First-principles data

The ligand transfer O* + NbCl5 → O-NbCl4* + Cl*, which hands Cl to a top Mg atom (originally bonded to 5 O) on MgO(100) at zero adsorbate coverage (A = 1.41 nm² per surface cell) was studied in r2SCAN+rVV10 (remark: the ligand ends on another atom), where its product Cl-Mg separation across the intended bond equals 3.90 Å and its new niobium–oxygen bond length in the product equals 1.81 Å.